Computed values

crystal & symmetry & system & theory & remark & result & measured \\
\hline
Y3CuSi2Al3 & P-62m & - & r2SCAN meta-GGA & - & E_form -0.7 eV/atom & - \\
Al4N3P & P-43m & - & PET-OMat-S (machine-learned potential) & without LO-TO splitting & highest Γ-point phonon frequency 560 cm⁻¹ & - \\
VIr3 & Pm-3m & - & HSE12+SOC & - & calculated bandgap energy 0.0 eV & - \\
Ga2NP & P3m1 & +2.4% (10-10) biaxial strain & HSE06 hybrid DFT & - & calculated bandgap energy 0.0 eV & - \\
HfSeTe & P3m1 & +2.4% strain applied along the [11-20] axis & r²SCAN+D3(BJ) & - & V/N 28 Å3/atom & - \\
Cd4ZnSe2Te3 & R3m & - & r2SCAN meta-GGA & - & calculated bandgap energy 0.7 eV & - \\
Al3Ga2Se8 & C2/m & - & r2SCAN meta-GGA & - & V/N 22 Å3/atom & - \\
Mg4SeTe3 & I-42m & -0.8% (001) biaxial strain & r2SCAN meta-GGA & - & strain energy per atom 0.519 meV atom⁻¹; average in-plane stress (tensile positive) -0.330 GPa & - \\
NiPt4 & C2/m & - & DFT-LDA & - & N(E) within ~0.4 eV of EF 1.543 states/eV per atom; spin polarization near EF -15.46 %; maximum local spin moment 0.609 μB & - \\
Ru2TiCN2 & I4/mmm & - & PET-OMat-S (machine-learned potential) & - & V/N 10 Å3/atom & - \\
ScNi4Cu & F-43m & at 2 GPa & r2SCAN meta-GGA & without LO-TO splitting & highest Γ-point phonon frequency 404 cm⁻¹ & - \\
BaSrCuAg & F-43m & - & HSE06 hybrid DFT & - & N(E) within ~0.2 eV of EF 0.723 states/eV per atom; average Fermi velocity 5.209 10⁵ m/s; G_VRH 12.99 GPa; polycrystalline Young's modulus (Hill) 32.98 GPa; second-order elastic constant C11 42.58 GPa; second-order elastic constant C12 14.46 GPa & - \\
dicalcium silicide & Fm-3m & - & HSE06 hybrid DFT & - & calculated bandgap energy 1.0 eV & Ca2Si (Pnma): band gap = 0.9 eV (298 K) \\
wolframite-type scandium orthotantalate & - & -2% strain applied along the [010] axis & DFT-LDA & - & strain energy per atom 2.552 meV atom⁻¹; uniaxial stress σ (positive in tension) -3.283 GPa & - \\
D019 GaFe3 & - & +1.6% (10-10) biaxial strain & MS-B86bl & - & calculated bandgap energy 0.0 eV & - \\
TiZrHfTe6 & P3m1 & - & rev-vdW-DF2 & - & E_form -0.8 eV/atom & - \\
VMoSi2C4 & P3m1 & - & DFT-LDA & - & E_form 0.1 eV/atom & - \\
Ga7P3As3Sb & R3m & +2.4% uniaxial strain along [0001] & r²SCANh & - & calculated lowest direct band-gap energy E_dir 0.497 eV; strain energy per atom 5.986 meV atom⁻¹; uniaxial stress σ (positive in tension) 3.577 GPa & - \\
WNb2CN2 & Pm & - & r2SCAN meta-GGA & - & lattice constant a 2.954 Å; lattice parameter b 2.865 Å; c 7.789 Å; density 10.51 g cm⁻³; mean NN distance 2.198 Å; average bond length from W to its 6 closest atoms 2.190 Å & - \\
θ-aluminum(III) oxide & C2/m & +2.4% strain applied along the [100] axis & r2SCAN meta-GGA & - & calculated lowest direct band-gap energy E_dir 5.743 eV & unstrained Al2O3 (α, R-3c): band gap = 8.8 eV (direct) \\
TiSiC2 & P6_3mc & under 20 GPa & DFT (PBEsol) & - & minimum optical phonon frequency ω_min at the Γ point (imaginary modes negative) 110.1 cm⁻¹ & - \\
Ga4PAsSb2 & R3m & - & DFT (PBEsol) & - & θD from elastic constants 296.7 K & - \\
ZnZrO3 & R-3 & - & LDA+U & doubtful & mh* (harmonic average over directions) 1.661 m0 & - \\
MoNiGa & Imma & - & DFT (PBEsol) & - & V/N 13 Å3/atom & - \\